r2SCAN+rVV10 predicts that the band of the O-H stretch of weakly hydrogen-bonded OH bonded to Si (the lower in wavenumber of 2 such; one mode per cell) at the reacting site before the step O-Hf(C5H5)2Cl* + H2O → O-Hf(C5H5)2(OH)* + HCl (earlier: HfCp2Cl2 binds at O-H and loses Cl as HCl) on Q³ α-cristobalite SiO₂(101) surface (4.9 SiOH nm⁻²) (1.6 nm² cell) has a bond length averaged over the stretching bonds of 0.968 Å, a bond-parallel Cartesian force constant k_∥ between the two bonded atoms of 46.4 eV/Å² and a d(H···Cl) of 2.39 Å.
BEEF-vdW on rescaled rev-vdW-DF2 geometries predicts that inward diffusive transport of F at the mixed Al–Ru termination of RuAl(110) (the most weakly bound atom of an adsorbed layer of 5.3 F atoms/nm² (4 per cell), with the others left on the surface, from its most stable site on the surface to that up to 2.15 Å deep) (remark: not checked against measurements) has a ZPE-uncorrected overall barrier of 4.19 eV.
PBEsol ΔSCF on r2SCAN+rVV10 geometries predicts that an F atom (bonded to C, and to Ti of the surface) of intact adsorbed CF3 on bare C54-TiSi2(001) (coverage 0.64 per nm²) (remark: its lab check passed, but had no case like this; the thin slab distorts; the surface is metastable, as it has a lower form) has a binding energy of the F 1s photoemission line (zero at the Fermi level, calibrated using one measured line) of 687.22 eV.
r2SCAN ΔSCF on HSE06 geometries predicts that an O atom (bonded to 1 Si at 1.61 Å and 2 Hf at 2.20 to 2.21 Å; 2.4 Å from the defect's centre; 0.1 Å into the amorphous SiO2 from the interface) at an O vacancy (charge 0; 0.7 Å into the monoclinic HfO2 from the interface) in a stack of monoclinic-phase (001) HfO₂ on top of a-SiO₂ (remark: atoms' shifts narrowly missed their lab check; one small model of the interface) has an O 1s binding energy shift with respect to the same atom without the defect of 0.30 eV.
one-shot HSE06 on r2SCAN+rVV10 orbitals and geometries gives a free-standing α-PbO₂-type (Pbcn) TiO₂(110) slab with 4 cation layers (indexed on a 4.5 × 5.5 × 4.9 Å cell, with 2 H2O taken up on each face per 35 Å² cell) (remark: not checked against measurements; sensitive to the arrangement of H; the k-mesh can miss a band edge) an ionisation energy (mean of both faces) of 8.64 eV.
optB88-vdW//rev-vdW-DF2 gives the reaction MoH2Cp2* → MoHCp2* + H* on Si-terminated tetragonal MoSi2(112) precovered with 4.8 I per nm² (1.65 nm² cell) (remark: the same calculation in rev-vdW-DF2 missed its lab check on clean surfaces' barriers; the surface itself rearranges; the layer rearranges into a higher form than its reference, and a lower one may exist) a reaction barrier measured from the adsorbed reactant of 0.59 eV.
r2SCAN on r2SCAN+rVV10 geometries predicts that a surface Ta atom (bonded to 5 N, and to Sn of the adsorbate; 0.7 Å below the adsorbate-free surface's top heavy atom) beside reacted Sn(NMe2)4 (split into C6H18N3Sn (on Ta) and C2H6N (on Ta)) on bare cubic TaN(100), distorted (coverage 0.65 per nm²) (remark: the thin slab distorts; the surface is metastable, as it has a lower form; other products may be lower) has a ground-state Bader charge of Ta of 1.74 e and a Bader charge on core-ionised Ta, counting the hole's positive charge of 1.23 e.
HSE06 on r2SCAN geometries predicts that Zr-substituted rutile GeO₂ (P42/mnm) ([Zr] = 2.2×10²¹ cm⁻³, 6.25% of Ge sites) (periodic array of neutral dopants, at the undoped r2SCAN lattice, no spin-orbit coupling) (remark: not checked against measurements) has a number of free carriers per dopant atom in the host bands of 0.00, a calculated host bandgap before doping of 3.719 eV and a calculated gap between occupied and unoccupied bands of the doped supercell at the sampled k-points of 4.052 eV.
r2SCAN+rVV10 predicts that a cadmium dopant on an indium site in ordered In₀.₇₅Al₀.₂₅As [P-43m] (an ordered alloy) has a number of unpaired electrons (q = 0) of 1, a number of unpaired electrons (q = -1) of 0.0 and a local magnetic moment on the Cd atom in charge state 0, within its PAW sphere of 0.03 Bohr magnetons.
HISS gives the complex formed by beryllium at a substitutional site and oxygen at a substitutional site in diamond (carbon) (net spin 1 μB at charge +1 and 0 μB at charge 0) (remark: such values missed their lab check) a luminescence band width at 0 K for capture of an electron by the defect with charge +1 of 0.55 eV.
optB88-vdW//rev-vdW-DF2 gives the reaction Ni(CH2CHCH2)(Cp)* → Ni(CH2CHCH2)* + (Cp)* on Al-terminated Ni2Al3(10-11) (remark: this method puts whole depositions too far uphill) a ΔE_r (each adsorbed species calculated separately) of -2.90 eV.
rev-vdW-DF2 predicts that CH2C(CH)NH2 adsorbed on Al/Cu-terminated θ-CuAl2(101) (remark: the surface itself rearranges) has a net atoms-in-molecules (AIM) charge of the adsorbate of -1.24 e, a change in work function due to adsorption of one adsorbate per 1.41 nm² of -0.60 eV and a wavenumber of the stiffest harmonic adsorbate mode of 3576 cm⁻¹.
HSE06 on r2SCAN geometries gives an O atom (bonded to 1 Ga and 2 Zn at 1.83 to 1.94 Å) in non-crystalline Ga-Zn oxide of metal composition Ga:Zn = 2:1 (defect-free, quenched sample 8) (remark: such values missed their lab check; a learned potential made the glass) a ¹⁷O quadrupolar coupling constant C_Q of 4.20 MHz.
PBEsol (partly with r2SCAN force constants) + T-matrix and Boltzmann transport predicts that a potassium dopant on a silicon site in 4H-silicon carbide (4H polytype, quasi-cubic (k) Si site, charge +1, 2 unpaired electrons, no free-carrier scattering, 1e20 defects/cm³) (remark: the same calculation in r2SCAN missed its lab check on dopants that give free carriers; the defect's scattering is probably a little low; leaves out scattering by the defect's spin or reorientation; from a small supercell, whose images affect the defect strongly) has a 300 K lattice thermal conductivity k_⊥c of 122 W/m-K and a κ_L ∥ c at room temperature of 118 W/m-K.
rev-vdW-DF2 predicts that the reaction Ni(dmap)2* → Ni(dmap)* + dmap* on Al/Ni-terminated NiAl(110) precovered with 1.2 dmap per nm² (1.64 nm² cell, dmap: 1-dimethylamino-2-propoxide) (remark: this method missed its lab check on clean surfaces' barriers; the layer has a lower arrangement that the search missed; the search may have missed a lower arrangement of the layer; DFT didn't follow the whole path) has a reaction barrier measured from the adsorbed reactant of 0.16 eV.
DD-PBE0 on HSE06 geometries predicts that the complex formed by a chlorine dopant on an oxygen site and interstitial fluorine in monoclinic zirconia (charge -1, spin 1/2, on the O site with 3 Zr at a mean 2.09 Å, about C1 symmetry, nucleus: Zr with 7 O at 2.04 to 2.35 Å and 1 Cl at 3.26 Å, 4.01 Å from the atom with the most spin) (remark: hardly checked against measurements for such a metal; much of the isotropic part may be the PAW potential's error; the isotropic part is numerically unsure by about 3 MHz; the orbital term is left out, and may be large; the isotropic part lacks core polarization) has an a_iso(⁹¹Zr) of 4.07 MHz.
r2SCAN+rVV10//rev-vdW-DF2 predicts that the reaction CH3OH* → CH3O* + H* on Ir(111) precovered with 1.9 (Cp) per nm² (1.61 nm² cell) (remark: the same calculation in rev-vdW-DF2 missed its lab check on clean surfaces' barriers; the layer has a lower arrangement that the search missed; any barrier to entering the layer is left out) has an apparent activation energy relative to the gas-phase reactant of -0.07 eV.
rev-vdW-DF2 gives an ordered monolayer of the phosphonic acid C2H7O3P (R-PO(OH)2 → RPO3H* + ½ H2, R = ethyl) on pristine (111) facet of Au (4.58 molecules per nm², 1 per cell) (remark: without the herringbone reconstruction) an avg. no. of bonds to substrate of 2 per molecule and a mean bond length between adsorbate O and surface Au of 2.27 Å.
rev-vdW-DF2 + harmonic transition-state theory predicts that inward diffusion of C on Ni-terminated δ-Ni₂Si (100) (axes b < a < c, 1.9 C atoms/nm², from its most stable site up to 2.15 Å deep to that 2.15 to 4.3 Å deep) (remark: not checked against measurements; the saddle leads to a state with a displaced host atom) has a log₁₀(k/s⁻¹) at 200 °C of -4.2, a log₁₀(k/s⁻¹) at 300 °C of -1.2 and a log₁₀(k/s⁻¹) at 400 °C of 0.8.
HISS gives a Si vacancy near the interface of HfO₂/SiO₂ on Si (110) (0.6 Å into the Si from interface 4, the lower (110) face of Si against SiO2, at a site bonded to 1 O + 3 Si) (remark: one site in one model; one charge is only metastable; the defect moves or rebonds away from this site; includes a wider rearrangement of the stack; the same calculation in HSE06 missed its lab check) an E_t − E_v (0/-1), Si of 2.16 eV.
DFT (r2SCAN) gives an O atom (bonded to 2 In and 1 Ga; to 2 In, 1 Ga and 1 Zn without the defect; 2.87 Å from the defect) at interstitial H (charge -1; as a hydroxyl; nearest metals Ga at 2.5 Å, In at 2.7 Å, In at 2.8 Å, In at 3.0 Å and Ga at 3.0 Å) in amorphous phase of In-Ga-Zn-O with 2:3:1 cation stoichiometry (remark: such values missed their lab check; a learned potential made the glass; it may ionize in a larger cell; metals trap two of the electrons, and in HSE06 such forms are almost never as stable as charge +1) a ¹⁷O quadrupolar coupling constant C_Q of 5.78 MHz and an electric field gradient asymmetry parameter of 0.70.
r2SCAN with a full core hole gives the mean spectrum of 8 random O atoms in In₂O₃ (amorphous) (defect-free, quenched sample 7, 1 eV broadening, energy scale calibrated to ZnO's measured peak) (remark: such values missed their lab check; a learned potential made the glass) an O K-edge XANES onset energy at σ = 0.25 Mb of 531.43 eV, a center of mass of the O K-edge XAS spectrum between 528 and 548 eV of 538.19 eV, an energy position of peak 1 of 2 in the O K-edge X-ray absorption near-edge structure of 533.3 eV and an energy position of oxygen K-edge XANES peak 2 of 2 of 538.1 eV.
RPBE//r2SCAN+rVV10 predicts that the etch step (*Si)2GeH2 → the surface without it + GeH2(g) (GeH2 leaving; once the site has reacted with 1 H2) on Si0.5Ge0.5(100)-(2×1), with one H on each dimer atom (at the Ge that starts bonded to H at 1.53, H at 1.54, Si at 2.39 and Si at 2.40 Å, whose 2.40 Å bond breaks, whose 2.39 Å bond breaks, 1.22 nm² cell) (remark: r2SCAN+rVV10 missed its lab check on desorption; one random arrangement of the alloy) has an energy change on reaction to the separated products of 3.25 eV.
DFT (r2SCAN) gives an O atom (bonded to 1 Ga and 2 Zn; 3.74 Å from the defect) at an O vacancy (charge +2; the missing O was bonded to 1 Ga and 3 Zn; nearest metals Zn at 2.3 Å, Zn at 2.4 Å, Zn at 2.7 Å, Ga at 3.0 Å and Ga at 3.5 Å) in non-crystalline Ga-Zn oxide of metal composition Ga:Zn = 1:2 (remark: not checked against measurements; a learned potential made the glass; without the cell's charged background, about 0.2 eV higher per unit of positive charge; with the core hole its sign may differ) an initial-state O 1s core-level binding energy shift relative to the O average in the defect-free film of 0.20 eV and an initial-state chemical shift of the O 1s XPS binding energy from the same atom's defect-free value of 0.11 eV.
DFT (r2SCAN) gives the complex formed by a carbon dopant on an aluminum site and a lanthanum dopant on an aluminum site in alpha-alumina [R-3c] (charge -2, C1 symmetry, local vibrational mode: the highest of 2) a fractional contribution of the defect's carbon atom to the kinetic energy of the mode of 0.53, a fraction of the mode's kinetic energy on one O atom 1.41 Å from the defect C atom of 0.33, a fraction of the mode's kinetic energy on one O atom 1.45 Å from the defect C atom of 0.08 and a vibration angle of the defect's C atom with respect to the c-axis of 56 deg.
DFT (r2SCAN) gives C diffusion along the Σ7 (21-30)[0001] symmetric tilt grain boundary in hcp Ru (remark: this method missed its lab check) a Q = E_f + E_m along [0001] (E_f = 0 if no defect must form) of 0.72 eV, a Q = E_f + E_m along [4-510] (E_f = 0 if no defect must form) of 1.79 eV, a change in diffusion activation energy from bulk to boundary (direction of lowest activation energy) of -0.74 eV and an activation energy in the easiest direction minus the bulk value, plus the segregation energy of -2.03 eV.
transition-state theory on r2SCAN+rVV10 with RPBE's prefactor gives a titanium adatom on nickel (100) (remark: this method missed its lab check on barriers) a single-path hopping rate in the most favourable direction at 25 °C of 3800 s⁻¹, a single-path hopping rate in the most favourable direction at 100 °C of 230000 s⁻¹, a single-path hopping rate in the most favourable direction at 250 °C of 2.5e+07 s⁻¹ and a single-path hopping rate in the most favourable direction at 400 °C of 3.4e+08 s⁻¹.
r2SCAN+rVV10 predicts that the band of the Si-H stretch of SiH bonded to Ge and two Si (one mode per cell) at the reacting site after the step SiH4(g) → SiH3* + H* (at two bonded surface atoms (bare Ge and bare Ge)) on H-terminated Si(110) (apart from the reaction site) (1.3 nm² cell) (remark: not checked against measurements; the product may have lower forms) has an out-of-plane IR intensity per cell of 6.5 km/mol.
PBEsol on r2SCAN+rVV10 geometries predicts that an unsupported 8-cation-layer (101) slab cleaved from ferroelectric o-HfO₂ (Pca21) (polar axis c, with 1 × (O²⁻ added on the positive face and O²⁻ taken off on the negative face) per 36 Å² cell) (remark: not checked against measurements; includes the effect of the field from its faces' net charge; the bare film is only metastable) has a per-pair energy of adding charges to the surfaces of the bare film (negative means energetically favourable) of -0.559 eV.
rev-vdW-DF2 predicts that gaseous Fe(C11H19Si)2 (C11H19Si has SMILES CC1(C)C=C[C-]([Si](C)(C)C)C=C1) (from the crystal with space group P21/c, 8 formula units per primitive cell) has a net dipole moment of 0.60 D and a Fe-C bond length (avg.) of 2.072 Å.
dielectric-dependent r2SCAN hybrid on r2SCAN geometries predicts that substitutional Fe on the Ga site at the Sb-core 90° Shockley partial in GaSb (gallium antimonide) [F-43m] (Burgers vector 1/6⟨112⟩, line along ⟨110⟩, glide plane (111), core structure: glide set, with the double-period reconstruction, one defect per 17.3 Å of line) (remark: the same calculation in r2SCAN missed its lab check in Si; includes the potential of a charged line, which depends on the cell; an electronic state is unsure) has a binding energy to the dislocation in charge state -1 (positive = attractive) of 0.62 eV.
hybrid DFT (HSE06) predicts that the complex formed by silicon at a substitutional site and interstitial oxygen in Ge (germanium) (in its lowest form at each charge) has a formation energy change ΔE_form of the defect in charge state 0 for a -1.5% hydrostatic change in cell volume of 77 meV, a formation energy change ΔE_form of the defect in charge state 0 for a +1.5% hydrostatic change in cell volume of -75 meV, a change in defect formation energy at -2% biaxial strain in the (001) plane, most favorable orientation, charge state 0 of 127 meV, a change in defect formation energy at +2% biaxial strain in the (001) plane, most favorable orientation, charge state 0 of -135 meV, a ΔE_form (-1% strain, uniaxial stress ∥ [110], q = 0, most stable orientation) of -12 meV and a ΔE_form (+1% strain, uniaxial stress ∥ [110], q = 0, most stable orientation) of -78 meV.